DFT results

cubic In2O3, In vacancy defect (v_In), charge -2, spin 1/2, on the In site with 6 O at a mean 2.19 Å, about C1 symmetry, nucleus: In with 6 O at 2.09 to 2.28 Å, 4.91 Å from the atom with the most spin | HSE06 (remark: this charge is never the stable one; the isotropic part lacks core polarization) | ¹¹⁵In isotropic hyperfine constant -20.0 MHz | anisotropic ¹¹⁵In hyperfine interaction constant b (A∥ = a + 2b) 0.57 MHz
ZnGaInO4 (#10), F interstitial (F_i), Ga and Zn ordered in rows, charge +2, spin 3/2, about Cs symmetry, nucleus: In with 6 O at 2.14 to 2.25 Å, 6.61 Å from the atom with the most spin, mean of 2 alike | HSE06 (remark: the isotropic part lacks core polarization) | ¹¹⁵In isotropic hyperfine constant -4.24 MHz | anisotropic ¹¹⁵In hyperfine interaction constant b (A∥ = a + 2b) 0.07 MHz